crystal	symmetry	method	interband ε2 (0.5 eV)	interband ε2 (0.75 eV)	interband ε2 (1 eV)	interband ε2 (1.25 eV)	interband ε2 (1.5 eV)	interband ε2 (2 eV)
Pt2SbAs	P3m1, #156	DFT (r2SCAN)	47	41	23	20	19	24